First-principles data

Calculations on InGaZnO4 (R3m) with Sn on 25% of the Zn sites (3.1×10²¹ cm⁻³) (crystal with Ga and Zn in separate layers, periodic array of neutral dopants, at the undoped r2SCAN lattice, site symmetry m) with r2SCAN (remark: not checked against measurements; the host is distorted throughout the cell; another form is close in energy, and other methods may prefer it) yield a mean bond distance between the tin atom and its first neighbours of 2.188 angstrom, a shortest bond length around Sn of 2.118 angstrom, a longest bond length around Sn of 2.353 angstrom, a Sn off-center displacement of 0.27 angstrom, an average first-nearest-neighbor (1NN) distance at the host site prior to substitution of 1.987 angstrom and an average linear lattice strain if the cell were allowed to relax of 1.083 %.